Simulation summary

According to r2SCAN, the Sc-Zr-Pt compound ScZrPt4 (space group F-43m, No. 216) (remark: doubtful: it includes the strain energy of another functional's geometry) has a formation energy of -0.9 eV per atom.

According to SevenNet-l3i5 (machine-learned potential), ordered Ta0.5Nb0.5P (space group Imm2, No. 44) has a formation energy of -1.0 eV per atom.

According to LAK, yttrium scandium gallium nitride (Y2Sc4GaN7) (space group R3m, No. 160) (remark: doubtful: it includes the strain energy of another functional's geometry) has a formation energy of -1.7 eV per atom.

According to PBE, platinum cobalt silicide (PtCoSi) (space group F-43m, No. 216) has a formation energy of -0.5 eV per atom.